DFT results

According to DFT (PBEsol), a film, in (11-20) orientation, of CsPtF<sub>6</sub> (~8 Å thick, indexed on the ordered crystal's axes) has a work function of 7.9 eV.

According to SCAN, a neutral Se-on-Te antisite (site 3 of 6) in Bi4Sb2Se3Te6 [P3m1] (60-atom cell, from the pure elements) (remark: doubtful: it includes the strain energy of another functional's geometry) has an E<sub>f</sub> of -0.1 eV.

According to PET-OMAD-S (machine-learned potential), Ti<sub>2</sub>V<sub>2</sub>Ir [I4/mmm] has a G<sub>VRH</sub> of 53.13 GPa, a Young's modulus E in the Hill approximation of 144.6 GPa, a second-order elastic constant C<sub>11</sub> of 256.8 GPa, a second-order elastic constant C<sub>12</sub> of 126.0 GPa, a second-order elastic constant C<sub>13</sub> of 129.5 GPa and a second-order elastic constant C<sub>33</sub> of 271.8 GPa.

At the optB86b-vdW level, Zr-site Rh (Rh<sub>Zr</sub>) (8-fold site) in Zr<sub>3</sub>GeO<sub>8</sub> [I-42m] (1 in every 6 substituted) (remark: doubtful: it includes the strain energy of another functional's geometry) shows an energy of substitution of 11.3 eV.

At the SevenNet-l3i5 (machine-learned potential) level, SnSiO<sub>4</sub> [I4<sub>1</sub>md] shows a formation energy per atom of -2.0 eV per atom.

According to AM05, the (0 1 0) surface of HfTiGe<sub>4</sub> [Amm2] (t<sub>film</sub> = 3.7 Å) has a calculated band-gap energy of 0.0 eV.

According to r2SCANh, InGaNAs [Pmc2<sub>1</sub>] has a calculated width of the largest electronic gap close to E<sub>F</sub> of 0.464 eV and a calculated energy separation between the highest filled and lowest empty states of 0.464 eV.

At the BEEF-vdW level, a neutral Ti vacancy (V<sub>Ti</sub>) (next to 6 Se) in Hf<sub>3</sub>Ti<sub>2</sub>S<sub>2</sub>Se<sub>8</sub> [P3m1] (45-atom supercell, referenced to the pure elements) (remark: doubtful: it includes the strain energy of another functional's geometry) shows an E<sub>f</sub> of 4.5 eV.

At the r2SCAN meta-GGA level, Al<sub>3</sub>In<sub>2</sub>P<sub>2</sub>Sb<sub>3</sub> [Imm2] shows a formation energy per atom of -0.3 eV per atom.

At the r2SCAN meta-GGA level, a neutral Bi vacancy (V<sub>Bi</sub>) in Pd<sub>3</sub>Au<sub>4</sub>Bi [I4/mmm] (32-atom simulation cell) shows a DOS within ~0.4 eV of E<sub>F</sub> of 0.473 states/eV per atom.

According to DFT (PBEsol), the (1 0 0) surface of inverse trirutile Cr<sub>2</sub>WO<sub>6</sub> [P4<sub>2</sub>/mnm] (t<sub>film</sub> = 4.6 Å) (remark: not the ground state) has a surface formation energy of 1.3 J m⁻².

At the r2SCAN meta-GGA level, Sn<sub>7</sub>SiGe<sub>8</sub> [P1] shows an a-axis lattice constant of 4.282 angstrom, a unit-cell edge length b of 7.397 angstrom and a c-axis lattice parameter of 14.64 angstrom.